{"formula": "Al2Fe2La2C", "sg": "C2/m, no. 12", "case": "(010) face, film thickness 6.3 Å", "xc": "HSE", "calculated energy band gap [eV]": 0.00}
{"formula": "Co2SrPAs", "sg": "I4mm, no. 107", "case": "(100) face, film thickness 3.8 Å", "xc": "HSE", "calculated energy band gap [eV]": 0.00}
{"formula": "CoFeCuGe2", "sg": "Pmma, no. 51", "xc": "HSE", "calculated energy band gap [eV]": 0.00}
{"formula": "Zn2PbTe4", "sg": "Fmm2", "xc": "GGA-PBEsol", "calculated energy band gap [eV]": 0.00}
{"formula": "SnVS4", "sg": "P2/c, no. 13", "case": "free-standing 2D crystal, 1 ML", "xc": "LDA", "calculated energy band gap [eV]": 0.00}
{"formula": "Ru6WTi5", "sg": "Immm, no. 71", "case": "(001) face, film thickness 6.5 Å", "xc": "HSE", "calculated energy band gap [eV]": 0.00}
{"formula": "WZrMn2O8", "sg": "Cmmm, no. 65", "xc": "HSE", "remark": "not the ground state", "calculated energy band gap [eV]": 2.29}
{"formula": "CrInCs2I5Cl", "sg": "I4mm, no. 107", "xc": "LDA", "remark": "not the ground state", "calculated energy band gap [eV]": 0.77}